First-principles data

Q: What does transition-state theory on optB88-vdW//r²SCAN+rVV10 give for tricarbonyl(1,3-cyclohexadiene)ruthenium adsorbed on a full inhibitor layer of acetic acid (bound by AcOH + OH* → C2H3O2* + H2O; 3.4 per nm²), less one molecule per cell, on amorphous SiO2 surface bearing 4.1 OH groups per nm² (in-plane cell area 1.45 nm²) (remark: not checked against measurements; one patch of a glass that a learned potential made; the slab has a lower form; with estimated vibrations)?
A: The Ea(molecular desorption, 250 °C) in the Arrhenius rate law is 0.75 eV, the log10 k_des (k_des in s⁻¹) for desorption of the intact molecule at 150 °C is 9.1, the log10 k_des (k_des in s⁻¹) for desorption of the intact molecule at 250 °C is 10.8 and the log10 k_des (k_des in s⁻¹) for desorption of the intact molecule at 350 °C is 12.0.